- the reaction CCO* → CO* + C* on Ru(0001): rev-vdW-DF2 breaking C–C bond length in the transition state 1.76 Å, transition-state imaginary-mode wavenumber with immobile slab atoms, sign dropped 399 cm^-1, net QTAIM charge on the adsorbate in the transition state -0.71 e, zero-point energy contribution to the forward activation barrier -0.06 eV